charge-compensated Lu-doped tetragonal Hf0.5Zr0.5O2 (P42/nmc) with Lu on 6.25% of cation sites and vacancies on 1.56% of O sites, coherent with the (111) plane of the polar phase at 0% biaxial strain, in its own most stable orientation, one SQS supercell (Hf15Zr15Lu2O63)
functional: r²SCAN
remark: the same calculation in r2SCAN+rVV10 missed its lab check
ε_r^S (static, mean): 48.0
static permittivity normal to the film at fixed strain, with its fourfold axis at about 55° to the film's normal: 44.7
smallest principal component of the clamped static dielectric tensor: 19.8
intermediate principal static dielectric constant at constant strain: 59.8
highest principal component of the static clamped-strain permittivity: 64.4

WSi2 (tungsten silicide) (I4/mmm, No. 139), C11b structure, [100] tension at a constant hydrostatic pressure of 8 GPa, other stress components relaxed, stress and strain relative to the hydrostatic state
functional: r²SCAN
interatomic distance for the most elongated Si–Si neighbor pair under 0% tensile strain: 2.596 angstrom
interatomic distance for the most elongated Si–Si neighbor pair under 1% tensile strain: 2.603 angstrom
interatomic distance for the most elongated Si–Si neighbor pair under 2.5% tensile strain: 2.614 angstrom
interatomic distance for the most elongated Si–Si neighbor pair under 5% tensile strain: 2.632 angstrom
interatomic distance for the most elongated Si–Si neighbor pair under 7.5% tensile strain: 2.652 angstrom
interatomic distance for the most elongated Si–Si neighbor pair under 10% tensile strain: 2.673 angstrom